crystal & symmetry & method & NN Y–Se separation [Å] & NN Ca–Se separation [Å] \\
\hline
Ca2YSe3 & P-3m1 & r²SCAN+rVV10 & 2.90 & 2.92 \\